{"compound": "orthorhombic (Pca2_1) Hf0.5Zr0.5O2(001) ferroelectric capacitor with Mo(110) electrodes at zero bias", "system": "8 cation planes thick, ordered alloy, bcc Mo strained to fit the film, abrupt single-domain model, polarization counted from cubic fluorite, with 1 O added for each outermost cation at its top interface, polarized away from the top interface", "method": "TASK on r²SCAN+rVV10 geometries", "remark": "not checked against measurements", "out-of-plane internal field E_int in the film (positive if parallel to the polarization) [MV/cm]": -3.7}
{"compound": "short-circuited TiN(111)/Hf0.5Zr0.5O2(001)/TiN(111) capacitor with a polar Pca2_1 film and Ti-terminated electrodes", "system": "8 cation layers thick, ordered alloy, rock-salt TiN strained to match the film, abrupt interfaces, single domain, polarization referenced to cubic fluorite, 1/2 extra F per outermost cation at the top interface, polarization pointing toward that interface", "method": "TASK on r²SCAN+rVV10 geometries", "remark": "not checked against measurements; sensitive to spin", "out-of-plane internal field E_int in the film (positive if parallel to the polarization) [MV/cm]": -1.3}
{"compound": "a shorted capacitor of tetragonal (P4mm) PbZr0.5Ti0.5O3 (001) between VO2-ended SrVO3(001) electrodes", "system": "17 cation planes thick, ending in PbO, ordered alloy, cubic perovskite SrVO3 strained to fit the film, abrupt single-domain model", "method": "PBEsol on r²SCAN+rVV10 geometries", "remark": "not checked against measurements; sensitive to spin; a band edge is near the Fermi level in r2SCAN+rVV10, so carriers may spill into the film", "out-of-plane internal field E_int in the film (positive if parallel to the polarization) [MV/cm]": -3.2}
{"compound": "short-circuited metal-insulator-metal stack of hexagonal wurtzite AlN(0001) with SrO-terminated SrMoO3(001) on both sides", "system": "8 cation planes thick, cubic perovskite SrMoO3 strained to fit the film, single domain", "method": "PBEsol on r²SCAN+rVV10 geometries", "remark": "not checked against measurements; an electrode reconstructed; an interface reacted; sensitive to spin", "out-of-plane internal field E_int in the film (positive if parallel to the polarization) [MV/cm]": -18.7}
{"compound": "orthorhombic (Pca2_1) HfO2(001) ferroelectric capacitor with Ti(0001) electrodes at zero bias", "system": "single-domain film of 8 cation planes, atomically sharp contacts to hcp titanium strained to match it, polarization with respect to the cubic fluorite phase", "method": "RPBE on r²SCAN+rVV10 geometries", "remark": "not checked against measurements", "out-of-plane internal field E_int in the film (positive if parallel to the polarization) [MV/cm]": -1.6}
{"compound": "wurtzite GaN(0001) slab between two RuAl(110) contacts held at equal potential", "system": "idealized single-domain stack with sharp interfaces, film of 8 cation planes, its in-plane lattice imposed on RuAl (CsCl prototype)", "method": "LDA on r²SCAN+rVV10 geometries", "remark": "not checked against measurements; the electrode is strained by up to 7.6%", "out-of-plane internal field E_int in the film (positive if parallel to the polarization) [MV/cm]": 1.9}
{"compound": "wurtzite AlN(0001) thin-film capacitor with its top and bottom Ir(111) electrodes shorted together", "system": "idealized single-domain stack with sharp interfaces, film of 8 cation planes, its in-plane lattice imposed on cubic close-packed Ir", "method": "RPBE on r²SCAN+rVV10 geometries", "remark": "not checked against measurements", "out-of-plane internal field E_int in the film (positive if parallel to the polarization) [MV/cm]": 1.2}
{"compound": "a shorted capacitor of tetragonal (P4mm) KNbO3 (001) between Ni-ended NiAl(001) electrodes", "system": "17 cation planes thick, ending in KO, CsCl-type NiAl strained to fit the film, abrupt single-domain model", "method": "PBEsol on r²SCAN+rVV10 geometries", "remark": "not checked against measurements; a band edge is near the Fermi level in r2SCAN+rVV10, so carriers may spill into the film", "out-of-plane internal field E_int in the film (positive if parallel to the polarization) [MV/cm]": -2.3}
{"compound": "a shorted capacitor of wurtzite AlN (0001) between W(111) electrodes", "system": "8 cation planes thick, bcc W strained to fit the film, abrupt single-domain model", "method": "RPBE on r²SCAN+rVV10 geometries", "remark": "not checked against measurements", "out-of-plane internal field E_int in the film (positive if parallel to the polarization) [MV/cm]": -1.1}
{"compound": "a shorted capacitor of polar (Pca21) Hf0.5Zr0.5O2 (111) between Ir(111) electrodes", "system": "6 cation planes thick, ordered alloy, fcc Ir strained to fit the film, abrupt single-domain model, polarization counted from cubic fluorite", "method": "LDA on r²SCAN+rVV10 geometries", "remark": "not checked against measurements", "out-of-plane internal field E_int in the film (positive if parallel to the polarization) [MV/cm]": 0.8}
{"compound": "a shorted capacitor of polar (Pca21) Hf0.5Zr0.5O2 (111) between Mo-ended MoN(0001) electrodes", "system": "6 cation planes thick, ordered alloy, NiAs-type MoN strained to fit the film, abrupt single-domain model, polarization counted from cubic fluorite", "method": "TASK on r²SCAN+rVV10 geometries", "remark": "not checked against measurements; the electrode is strained by up to 5.4%", "out-of-plane internal field E_int in the film (positive if parallel to the polarization) [MV/cm]": -2.0}
{"compound": "short-circuited ZrB2(0001)/Al0.67Sc0.33N(0001)/ZrB2(0001) capacitor with a wurtzite film and B-terminated electrodes", "system": "abrupt-interface single-domain slab with 8 cation planes, minority cations forming ordered zigzag chains, film lattice imposed in plane on AlB2-type ZrB2", "method": "r²SCAN+rVV10", "remark": "not checked against measurements", "out-of-plane internal field E_int in the film (positive if parallel to the polarization) [MV/cm]": 6.3}